DFT results

[HSE] Na5HCl4(100) surface in I4/mmm, 3.9 Å film: extent of the slab's atomic coordinates along the surface normal = 2.644 Å, minimum nearest-neighbour distance = 2.282 Å
[HSE] MgH2OCl2 in Pnma, (001) surface, 16.9 Å film: extent of the slab's atomic coordinates along the surface normal = 15.64 Å, minimum nearest-neighbour distance = 0.963 Å
[GGA-PBEsol] PuK2Cl6(110) surface in C2/m, 11.7 Å film (remark: doubtful: the cells may differ in a second way, such as a distortion that only some of them made, so their differences needn't come from the stated change): extent of the slab's atomic coordinates along the surface normal = 8.537 Å
[HSE] CoAgK2H6(11-20) surface in P-3m1, 8.4 Å film: extent of the slab's atomic coordinates along the surface normal = 7.707 Å, minimum nearest-neighbour distance = 1.545 Å
[GGA-PBEsol] Sc5AsSe4(100) surface in Immm, 3.8 Å film (remark: doubtful: the cell's symmetry or starting geometry may have kept it from a lower structure): extent of the slab's atomic coordinates along the surface normal = 2.434 Å
[HSE] laurionite-type SrHOI(010) surface, 6.3 Å film: extent of the slab's atomic coordinates along the surface normal = 5.630 Å, minimum nearest-neighbour distance = 0.958 Å
[HSE] MgHN in Ama2, (110) surface, 3.5 Å film: extent of the slab's atomic coordinates along the surface normal = 3.800 Å, minimum nearest-neighbour distance = 1.023 Å
[HSE] KCs4H5(11-20) surface in R-3m, 4.3 Å film: extent of the slab's atomic coordinates along the surface normal = 2.274 Å, minimum nearest-neighbour distance = 2.601 Å